First-principles data

At the r²SCAN+rVV10 level, a slab model of the tetragonal HfO2 (100) surface (P42/nmc, free-standing, 8 cation layers) (Miller indices based on a 3.6 × 3.6 × 5.2 Å unit cell, replacement of 3 O with 2 N, 1 such per 37 Å² cell on each surface) (remark: not checked against measurements; it may have no barrier to the lower form; only metastable; the k-mesh can miss a band edge) shows an ionisation potential averaged over the two faces of 5.68 eV, an electron affinity averaged over both surfaces of 1.93 eV and a computed electronic band gap (counting any surface states) of 3.75 eV.

At the HSE06 on r²SCAN+rVV10 geometries level, a free-standing (100) film of 6 cation layers cut from monoclinic (P21/c) Hf0.5Zr0.5O2 (Hf and Zr in alternate planes, with 2 × (O added as a peroxide) on each face per 27 Å² cell) (remark: not checked against measurements; the k-mesh can miss a band edge) shows an ionisation potential averaged over the two faces of 8.76 eV, an electron affinity averaged over both surfaces of 4.56 eV and a computed electronic band gap (counting any surface states) of 4.20 eV.

According to r²SCAN+rVV10, a freestanding ZrO2 membrane with (010) faces and 6 cation layers, derived from the antipolar orthorhombic Pbca polymorph (orientation referred to a 10.1 Å × 5.3 Å × 5.1 Å cell, in-plane strain ε_xx = ε_yy = -1.5%, uncovered faces) (remark: the same calculation in HSE06 missed its lab check; the k-mesh can miss a band edge) has an ionization energy (IE) from the bulk VBM to the mean vacuum level of the two faces of 8.23 eV.